Computed values

| crystal | symmetry | method | result |
|---|---|---|---|
| LaY5Se6 | C2/m, monoclinic | r²SCAN | elastic constant C44 64.7 GPa; elastic constant C55 63.5 GPa; elastic constant C66 40.3 GPa; elastic constant C15 -33.8 GPa; elastic constant C25 33.6 GPa; elastic constant C35 -0.1 GPa |
| C12H12AuClF6N3P | P-1 | r2SCAN+rVV10 | N 2p electron count per atom (filled states) 3.6; mean energy of the filled nitrogen 2p states measured from the valence band edge -5.46 eV; H 1s electron count per atom (filled states) 0.7; mean energy of the filled hydrogen 1s states measured from the valence band edge -6.00 eV; Au 5d electron count per atom (filled states) 8.9; mean energy of the filled gold 5d states measured from the valence band edge -4.53 eV |
| Ba4Pd2O | I4/mmm, tetragonal | r²SCAN | imaginary dielectric function ε_2 (interband only) at 0.5 eV 36; imaginary dielectric function ε_2 (interband only) at 0.75 eV 23; imaginary dielectric function ε_2 (interband only) at 1 eV 11; imaginary dielectric function ε_2 (interband only) at 1.25 eV 3.8; imaginary dielectric function ε_2 (interband only) at 1.5 eV 3.0; imaginary dielectric function ε_2 (interband only) at 2 eV 11 |
| Be3Mn4Si3O12Se | P-43n, cubic | r2SCAN+U | electron DOS effective mass 0.44 m0; conduction band effective density of states N_c at room temperature 7.3e+18 per cm³; E(next same-spin CB) − E(lowest CB) 1.01 eV; effective hole mass 13 m0; m_dh* 13 m0; N_v at room temperature 1.2e+21 per cm³ |